ScTiNi2 [P4/mmm] by r2SCAN meta-GGA -> cell length a 3.025 Å, cell parameter along the c axis 6.369 Å, density 5.988 g/cm3, mean distance to the closest neighbouring atom 2.601 Å, shortest interatomic distance 2.527 Å